DFT results

* ordered Ta₀.₅Nb₀.₅As (Imm2), (010)-oriented surface, 3.4 Å thick film: PBEsol nearest-neighbor distance averaged over all atoms 2.504 angstrom, film thickness t from the outermost nuclear positions 4.947 angstrom, shortest interatomic distance d_min 2.461 angstrom
* CoCuGaAs (Pmn2₁), (010)-oriented surface, 11.5 Å thick film: PBE nearest-neighbor distance averaged over all atoms 2.396 angstrom, film thickness t from the outermost nuclear positions 11.01 angstrom, shortest interatomic distance d_min 2.273 angstrom
* molybdomenite (PbSeO₃), (001)-oriented surface, 12.8 Å thick film: PBE nearest-neighbor distance averaged over all atoms 1.886 angstrom, film thickness t from the outermost nuclear positions 11.11 angstrom, shortest interatomic distance d_min 1.680 angstrom
* Au (Im-3m), (001)-oriented surface, 14.9 Å thick film: PBE nearest-neighbor distance averaged over all atoms 2.845 angstrom, film thickness t from the outermost nuclear positions 13.10 angstrom, shortest interatomic distance d_min 2.821 angstrom
* CoPd (P-6m2), (11-20) surface, 6.6 Å film: PBEsol nearest-neighbor distance averaged over all atoms 2.421 angstrom, film thickness t from the outermost nuclear positions 5.454 angstrom, shortest interatomic distance d_min 2.291 angstrom
* MnSe (Fm-3m), (001) surface, 12.8 Å film: LDA nearest-neighbor distance averaged over all atoms 2.507 angstrom, film thickness t from the outermost nuclear positions 10.45 angstrom, shortest interatomic distance d_min 2.453 angstrom
* CuAu-type NaBi, (110)-oriented surface, 7.3 Å thick film: PBE nearest-neighbor distance averaged over all atoms 3.411 angstrom, film thickness t from the outermost nuclear positions 5.482 angstrom, shortest interatomic distance d_min 3.380 angstrom
* AgCuAl₂, (110)-cut slab, approx. thickness 8 Å, Ni instead of the outermost Ag: LDA nearest-neighbor distance averaged over all atoms 2.386 angstrom, separation of the outermost nuclei along the surface normal 7.190 angstrom, distance from a substituent to the closest unsubstituted atom of the slab 2.259 angstrom
* ordered Hf₀.₅Zr₀.₅O₂ (P2₁/m), (010)-oriented surface, 3.6 Å thick film: PBEsol nearest-neighbor distance averaged over all atoms 1.980 angstrom, film thickness t from the outermost nuclear positions 1.912 angstrom, shortest interatomic distance d_min 1.978 angstrom
* TaNbW₃ (I4mm), (110)-oriented surface, 4.6 Å thick film: PBE nearest-neighbor distance averaged over all atoms 2.620 angstrom, film thickness t from the outermost nuclear positions 2.232 angstrom, shortest interatomic distance d_min 2.542 angstrom
* TaIrSi₂ (Pmn2₁), (100)-oriented surface, 10.3 Å thick film: PBE nearest-neighbor distance averaged over all atoms 2.479 angstrom, film thickness t from the outermost nuclear positions 8.411 angstrom, shortest interatomic distance d_min 2.416 angstrom
* GeSb₂Se₄ (R3m), two-dimensional (2D) nanosheet, 2 layers thick: rev-vdW-DF2 nearest-neighbor distance averaged over all atoms 2.780 angstrom, separation of the outermost nuclei along the surface normal 23.65 angstrom
* Ti₂Mo₂CN (I-4m2), (100)-oriented surface, 6.4 Å thick film: PBE nearest-neighbor distance averaged over all atoms 2.017 angstrom, film thickness t from the outermost nuclear positions 4.635 angstrom, shortest interatomic distance d_min 1.971 angstrom
* Ga4AlBi5 (Imm2), (100) surface, 9.0 Å film: PBEsol nearest-neighbor distance averaged over all atoms 2.734 angstrom, film thickness t from the outermost nuclear positions 7.427 angstrom, shortest interatomic distance d_min 2.721 angstrom
* ordered GeSe₀.₇₅S₀.₂₅, two-dimensional (2D) nanosheet: PBE nearest-neighbor distance averaged over all atoms 2.492 angstrom, separation of the outermost nuclei along the surface normal 2.594 angstrom, unit cell dimension a 7.849 angstrom, unit cell dimension b 8.535 angstrom, mean separation ⟨d⟩ between selenium and its 3 closest neighbors 2.622 angstrom, mean separation ⟨d⟩ between sulfur and its 3 closest neighbors 2.473 angstrom
* CdMgSSe (R3m), (11-20)-oriented surface, 6.3 Å thick film: PBE nearest-neighbor distance averaged over all atoms 2.468 angstrom, film thickness t from the outermost nuclear positions 4.529 angstrom, shortest interatomic distance d_min 2.386 angstrom